Calculated properties

TASK gives defect complex V_O + 2 H near the heterointerface of an amorphous HfO2 film on amorphous InGaZnO4 (d_int = 0.0 Å (in a-HfO2, from interface #1)) (remark: one site in one model; one charge is only metastable; the glass itself may hold the carrier; the passivant doesn't stay bonded at the defect; the defect moves or rebonds away from this site; includes a wider rearrangement of the stack; its depth differs with its charge; the same calculation in HSE06 missed its lab check) a transition level above valence band of amorphous InGaZnO4 (+4/+3) of 3.20 eV.
PBEsol ΔSCF on r2SCAN+rVV10 geometries predicts that a C atom (in C6H20N4Ta; bonded to 3 H and N; one of 6 alike) of the adsorbed product of the step N-Ta(NMe2)4* + NH3 → N-Ta(NH2)(NMe2)3* + HNMe2 (earlier: Ta(NMe2)5 binds at N-H and loses NMe2 as HNMe2) on Si3N4(0001) (β phase, NH2: 6.0 nm⁻², NH: 6.0 nm⁻²) (adsorption density 0.67 nm⁻²) (remark: its lab check passed, but had no case like this; the product may have lower forms) has a core-level C 1s binding energy (from the vacuum level of the adsorbate-free surface, calibrated to one measured line) of 289.76 eV.
DD-PBE0 on HSE06 geometries gives the (C_Si + H_i) complex in 4H-carborundum [P6_3mc] (4H polytype, charge 0, spin 1/2, on the hexagonal site of Si, about Cs symmetry, nucleus: Si with 4 C at 1.88 to 2.00 Å, 3.19 Å from the atom with the most spin) (remark: the isotropic part lacks core polarization) an isotropic ²⁹Si hyperfine coupling a of -82.0 MHz and an axial ²⁹Si hyperfine coupling b (A∥ = a + 2b) of -6.31 MHz.
B2GP-PLYP-D3(BJ)//ωB97X-D3(BJ) gives the gas-phase dissociative electron attachment e⁻ + GaBr3(NCMe) → GaBr2(NCMe) + Br⁻ (NCMe: acetonitrile) (remark: not checked against measurements) a thermochemical threshold energy at 0 K of 0.58 eV.
PBEsol ΔSCF on HSE06+D3(BJ) geometries predicts that an Al atom (bonded to 4 O at 1.69 to 1.78 Å; 6.1 Å into the amorphous Al2O3 from the interface) in a stack of amorphous Al2O3/monolayer WSe2 stack (remark: atoms' shifts narrowly missed their lab check; one small model of the interface; the frozen core made Al's shifts 12% off in test molecules) has a core-level Al 2p binding-energy shift (relative to the mean line inside the amorphous Al2O3) of -0.17 eV, an initial-state part of the Al 2p shift (relative to the mean line inside the amorphous Al2O3) of -0.29 eV and a final-state (screening) part of the Al 2p shift (relative to the mean line inside the amorphous Al2O3) of 0.12 eV.
harmonic transition-state theory on optB88-vdW//rev-vdW-DF2 gives the reaction Ru(CH3C(O)CHC(CH2)O)(acac)2* → Ru(acac)2* + CH3C(O)CHC(CH2)O* on Ru(0001) precovered with 15.7 Si per nm² (1.59 nm² cell, acac: acetylacetonate) (remark: the same calculation in rev-vdW-DF2 missed its lab check on clean surfaces' barriers; the search may have missed a lower arrangement of the layer) a log10 of the forward rate constant in s⁻¹ (200 °C) of 8.5, a log10 of the forward rate constant in s⁻¹ (300 °C) of 9.2, a log10 of the forward rate constant in s⁻¹ (400 °C) of 9.7 and a log10 of the backward rate constant in s⁻¹ (300 °C, per site at unit coverages) of -11.7.
rev-vdW-DF2 predicts that Ta(NH)F4 adsorbed on N-terminated ε-TaN(10-11) (remark: some starts fell apart, so it may be short-lived) has a shortest bond from adsorbate Ta to surface N of 2.12 Å, a shortest bond from adsorbate Ta to surface Ta of 3.01 Å, a shortest bond from adsorbate F to surface Ta of 2.07 Å, a shortest bond from adsorbate N to surface Ta of 2.12 Å, a longest Ta-F bond length within the adsorbate of 2.15 Å and a Ta-N bond length within the adsorbate of 2.02 Å.
binary-encounter-Bethe (BEB) theory on Hartree-Fock orbitals with an ωB97M-V threshold gives gaseous GeCl2(OH) (name: dichloro(hydroxo)germanium) (remark: not checked against measurements) an electron-impact ionization rate coefficient (Maxwellian electrons, kT = 2 eV) of 1.8e-16 m³/s, an electron-impact ionization rate coefficient (Maxwellian electrons, kT = 3 eV) of 1.7e-15 m³/s, an electron-impact ionization rate coefficient (Maxwellian electrons, kT = 5 eV) of 1.2e-14 m³/s and an electron-impact ionization rate coefficient (Maxwellian electrons, kT = 10 eV) of 6.9e-14 m³/s.
r2SCAN on r2SCAN+rVV10 geometries gives an N atom (in C2H6N; bonded to 2 C, and to In of the surface) of the adsorbed product of the step SiMe3(NMe2) → SiMe3* + NMe2* on clean InP(110) slab (adsorption density 0.68 nm⁻²) (remark: the product may have lower forms) a Bader charge of N (ground state) of -1.26 e, a Bader charge of N (with the core hole, counting its charge) of -1.19 e and an adsorbate's gain of Bader electrons with the core hole (which overstates the charge transfer) of 0.36.
PBE0-D3(BJ)//ωB97X-D3(BJ) gives the gas-phase ion-pair formation e⁻ + Mo(iPrCp)2H2 → Mo(iPrCp)2H⁺ (rearranged) + H⁻ + e⁻ (remark: not checked against measurements; a ground state's spin is unsure) a thermochemical threshold energy at 0 K of 7.89 eV.
B2GP-PLYP-D3(BJ)//ωB97X-D3(BJ) gives the gas-phase dissociative ionization e⁻ + SiH2(SMe) → SiH2⁺ + SMe + 2 e⁻ (remark: not checked against measurements) a thermochemical threshold energy at 0 K of 11.66 eV.
r2SCAN+rVV10 gives an MFM capacitor at 0 V (ferroelectric: tetragonal P4mm KNbO3 (001), both electrodes: Ir (001)) (17 cation planes thick, ending in NbO2, fcc Ir strained to fit the film, abrupt single-domain model, planes counted from the interface that the polarization points away from) (remark: not checked against measurements) a mean cation Bader charge in cation plane 1 of 2.54 e, a mean cation Bader charge in cation plane 2 of 0.83 e, a mean cation Bader charge in cation plane 3 of 2.86 e, a mean cation Bader charge in cation plane 4 of 0.83 e, a mean cation Bader charge in cation plane 5 of 2.86 e and a mean cation Bader charge in cation plane 6 of 0.83 e.
r2SCAN+rVV10 predicts that wurtzite-type Ga0.75Sc0.25N with gadolinium substituted on 16.7% of the cation sites (0 GPa, Ga28Sc12Gd8N48 quasirandom supercell, single configuration, one polar domain) (remark: not checked against measurements) has a piezoelectric constant e33 of 2.10 C/m², a piezoelectric constant e31 of -0.58 C/m², a piezoelectric constant e15 of -0.30 C/m² and a piezoelectric constant e31,f of a clamped film of -1.87 C/m².
transition-state theory on ωB97M-V//r2SCAN+rVV10 gives the reaction O-H* + Hf(NMe2)4 → O-Hf(NMe2)3* + HNMe2 (Hf(NMe2)4 = tetrakis(dimethylamido)hafnium) at a full inhibitor layer of acetic acid (bound by AcOH + OH* → C2H3O2* + H2O; 5.4 per nm²) on amorphous Al2O3 with 7.2 OH per nm² (1.11 nm² cell, gas at 10 Pa) (remark: not checked against measurements; one patch of a glass that a learned potential made; the reference layer relaxed to a lower form; the slab has a lower form; with estimated vibrations) a Arrhenius activation energy of the reaction from the adsorbed state (250 °C) of 2.19 eV, a log10 of the rate constant of the reaction from the adsorbed state in s⁻¹ (250 °C) of -8.0 and a log10 of the reaction probability per collision (250 °C) of -20.4.
DFT (r2SCAN) gives the (Al_Si + F_i) complex in elemental silicon (charge 0, C1 symmetry, atom: the defect's F, with 1 Si and 1 Al as neighbours) a bond angle Si-F-Al of 173 degrees.
hybrid DFT (HSE06) gives substrate-free 1L black phosphorus (phosphorene) with one adsorbed Al atom a most stable charge with Fermi level in mid gap of 1 e, a highest stable charge of 1 e and a lowest stable charge of -1 e.
r2SCAN on r2SCAN+rVV10 geometries gives a surface N atom (bonded to 3 Ga, and to B of the adsorbate; level with the adsorbate-free surface's top heavy atom) beside reacted BCl3 (split into BCl2 (on N) and Cl (on Ga)) on clean GaN(10-10) slab (adsorption density 1.01 nm⁻²) (remark: other products may be lower) a Bader charge of N (ground state) of -1.89 e and a Bader charge of N (with the core hole, counting its charge) of -1.52 e.
HSE06 ΔSCF on r2SCAN geometries predicts that an In atom (neighbours O at 2.10, 2.12, 2.15, 2.19, 2.22 and 2.41 Å; nearest metal Ga at 2.95 Å) in amorphous In-Ga oxide (In:Ga = 3:1) (defect-free, quenched sample 4) (remark: not checked against measurements; a learned potential made the glass) has a core-level In 3d binding-energy shift (relative to its element's mean in the defect-free film) of -0.19 eV.
ωB97M-V/C-PCM//B3LYP-D4 gives GeH(GeH3)F-H oxidation at the Ge-H bond (Ge cluster model, oxidant: H2O2, solvent: water) (with 3 extra water molecules treated explicitly, 1 mol L⁻¹ etchant, oxidation via a multistep mechanism) (remark: this method missed its lab check; the change with temperature is unreliable; probably too high, as this functional overestimates saddles with a long O-O bond; ωB97M-V's barriers for Ge and SiGe are far above those from measured etch rates) a log10 of the Eyring rate per bond in s⁻¹ (80 °C, 1 mol/L of etchant) of -11.4.
ωB97M-V//ωB97X-D3(BJ) predicts that gaseous GaMe2(NC4H8) (name: dimethyl(pyrrolidino)gallium) (remark: the ion is at best metastable) has a Ga 4p share of the extra electron's orbital in the relaxed anion of 46 %, a Ga 4s share of the extra electron's orbital in the relaxed anion of 16 %, a H 1s share of the extra electron's orbital in the relaxed anion of 8 %, a N 2p share of the extra electron's orbital in the relaxed anion of 6 %, a C 2p share of the extra electron's orbital in the relaxed anion of 6 % and a share of the extra electron's orbital in the relaxed anion that lies outside the free atoms' occupied shells of 14 %.
r2SCAN+rVV10 gives a surface Si atom (bonded to Si and 4 Ti, and to Si of the adsorbate; 0.2 Å above the adsorbate-free surface's top heavy atom) beside reacted SiMe3Cl (split into C3H9Si (on Si and Ti) and Cl (on Ti)) on bare (001) surface of C54-TiSi2 (adsorption density 0.64 nm⁻²) (remark: the thin slab distorts; the surface is metastable, as it has a lower form; other products may be lower) a bond length Si-Si of 2.56 Å, a shortest bond length Si-Ti of 2.65 Å, a longest bond length Si-Ti of 2.88 Å and a bond length Si-Si (to the adsorbate) of 2.36 Å.
DFT (LDA) predicts that zinc- and zirconium-codoped wurtzite AlN, with 8.33% and 8.33% of cation sites occupied, respectively ((0001) film, εxx = εyy = +1%, single SQS cell (Al40Zn4Zr4N48)) (remark: the same calculation in r2SCAN+rVV10 missed its lab check) has an optical permittivity perpendicular to c of 5.05 and an optical permittivity along c of 5.37.
rev-vdW-DF2//r2SCAN+rVV10 predicts that the etch step *ReF2 + *F → ReF3(g) (the Re is an adatom, and takes F from the terrace) on Re(0001) with 1.0 F/nm² on the terrace (simulation cell with a 1.05 nm² cross-section parallel to the surface) (remark: not checked against measurements) has an activation barrier of 0.54 eV and a reverse barrier (from the adsorbed products) of 0.57 eV.
HSE06 on r2SCAN geometries predicts that an O atom (bonded to 1 In, 1 Ga and 1 Zn; 3.21 Å from the defect) at an O vacancy holding one H (charge -1; as H on metal; the missing O was bonded to 3 In and 1 Ga; nearest metals Ga at 1.5 Å, Zn at 1.9 Å, Ga at 2.2 Å, Zn at 3.2 Å and Ga at 3.3 Å) in amorphous InGaZnO4 (a-InGaZnO4) (remark: such values missed their lab check; a learned potential made the glass; metals trap two of the electrons, and in HSE06 such forms are almost never as stable as charge +1; the sign means little, as η is near 1) has a quadrupole coupling C_Q of ¹⁷O of -5.63 MHz.